When Rb3La2YSe6 [C2/m, No. 12] is calculated with r2SCAN+rVV10, the energy separation between the two highest valence bands is 0.00 eV. We ran r2SCAN+rVV10 on C14H16N2O4 [Pc] and found that its calculated smallest valence-to-conduction band separation at the same k-point is 3.34 eV. When Y2RhSn2 [C2/m, No. 12] is calculated with r2SCAN, the nearest-neighbour bond length d(Rh–Sn) is 2.64 angstrom and the nearest-neighbour bond length d(Y–Rh) is 3.05 angstrom. When AcCu2Al [R-3m, No. 166] is calculated with r2SCAN, the formation enthalpy is -0.3 eV per atom. When Er2Co3Ge5 [C2/c, No. 15] is calculated with r2SCAN (remark: metallic, and in good metals electrons carry most of the heat), the bulk-to-shear modulus ratio is 2.00, the longitudinal acoustic velocity is 4.82 km/s, the speed of sound (transverse waves) is 2.64 km/s, the average speed of sound is 2.94 km/s, the Debye temperature TD is 349 K and the theoretical minimum κL is 0.89 W/(m·K). When SrLaIn [Pnma, No. 62] is calculated with r2SCAN, the density of states at the Fermi level is 0.095 per eV per atom. When W2CoIr [P4/mmm, No. 123] is calculated with r2SCAN, the abs(m_spin) on Co (SOC) is 1.01 μ_B. When Y8P3NTe4 [R-3m, No. 166] is calculated with r2SCAN, the lightness (L*) is 61, the a* is 0.00, the colour coordinate b* is 1 and the chroma (C*ab) is 1. When Sr2PO3N [Pnma] is calculated with r2SCAN, the mean Bader basin volume V_Bader of Sr is 16.5 Å3, the mean Bader basin volume V_Bader of P is 3.0 Å3, the mean Bader basin volume V_Bader of O is 14.7 Å3 and the mean Bader basin volume V_Bader of N is 17.3 Å3. We ran r2SCAN+rVV10 on C24H36N10Ni [P-1] and found that its mean Bader basin volume V_Bader of Ni is 11.2 Å3, its mean Bader basin volume V_Bader of C is 9.4 Å3, its mean Bader basin volume V_Bader of N is 12.5 Å3 and its mean Bader basin volume V_Bader of H is 6.4 Å3. We ran r2SCAN+rVV10 on Ag2GeTe4 [I-42m, No. 121] and found that its cell volume per atom is 30 Å³/atom. When FrCeZnTe3 [Cmcm] is calculated with r2SCAN+rVV10, the principal component of the electric field gradient at the francium site is 7.70 ×10²¹ V/m², the η of the EFG at Fr is 0.62, the principal component of the electric field gradient at the zinc site is -3.26 ×10²¹ V/m², the η of the EFG at Zn is 0.30, the size of the Zn NMR quadrupolar coupling CQ is 9.61 MHz and the max. NQR freq. (Zn) is 2.83 MHz. When VWMo3 [Cmcm, No. 63] is calculated with r2SCAN, the density of states at the Fermi level is 0.42 per eV per atom. When CaIr2Al10 [Cmcm, No. 63] is calculated with r2SCAN, the interband ε2 at 3 eV is 20 and the interband ε2 at 5 eV is 8.9. When BaAu2Al3 [C2/m, No. 12] is calculated with r2SCAN, the lightness (L*) is 81, the a* is 2, the colour coordinate b* is 1 and the chroma (C*ab) is 3. We ran r2SCAN on K4ThMo4O16 [I41/a, No. 88] and found that its K 3p orbital occupancy per atom is 6.0, its normalized first moment of the occupied K 3p projected density of states about the VBM is -10.51 eV, its Th 6d orbital occupancy per atom is 1.3, its normalized first moment of the occupied Th 6d projected density of states about the VBM is -2.87 eV, its Th 5f orbital occupancy per atom is 0.6 and its normalized first moment of the occupied Th 5f projected density of states about the VBM is -1.70 eV.